DFT results

AlCo2W (P4/mmm, #123) was studied in DFT-PBE, where its B0 equals 228 GPa.
O4SnTi (Cmmm, #65) was studied in DFT-PBEsol, where its B0 equals 209 GPa.
Co8Mg3Pd (P-4m2, #115) was studied in SevenNet-l3i5 (machine-learned potential), where its B0 equals 135 GPa.
Within DFT-PBEsol, Ga2AlP2As (P3m1) is found to have a B0 of 80 GPa.
BaIn2PSb (P6_3mc, #186) was studied in DFT-PBE, where its B0 equals 37 GPa.
NiAs-type BiPt (P6_3/mmc, #194) was studied in MACE-MPA-0 (machine-learned potential), where its B0 equals 101 GPa.
Experimentally, Si2Sr (Si2Sr type, P4332) has a bulk modulus of 50.3 GPa. Si2Sr (P-3m1, #164) was studied in WC, where its B0 equals 58 GPa.
Within DFT (LDA), BiIn (P4/nmm, #129) is found to have a B0 of 42 GPa.
Within MACE-MPA-0 (machine-learned potential), HfWO5 (Pmn21) is found to have a B0 of 173 GPa.
Within PET-MAD-S 1.6 (machine-learned potential), B2 RuTi (Pm-3m, #221) is found to have a B0 of 167 GPa.
ScGaGeO (R-3m) was studied in MACE-MPA-0 (machine-learned potential) (remark: doubtful: it relaxed to a cell whose proportions differ from the given one's by over 8%), where its B0 equals 94 GPa.
Within PET-OMat-S (machine-learned potential), Li2MnCo3O8 (R3m) is found to have a B0 of 114 GPa.
BiSbSe2 (P3m1, #156) was studied in PET-OMat-S+D3(BJ) (machine-learned potential), where its B0 equals 37 GPa.
Measurements on SiO2 (P3221) find a bulk modulus of 38 GPa (α-quartz). Within DFT-r2SCAN, α-quartz SiO2 (P3221) is found to have a B0 of 38 GPa.
AsBi2Nb4Sb (Pc, #7) was studied in PET-OMat-S (machine-learned potential), where its B0 equals 122 GPa.
Within PET-OMat-S (machine-learned potential), EuN2Sn (P3m1, #156) is found to have a B0 of 83 GPa.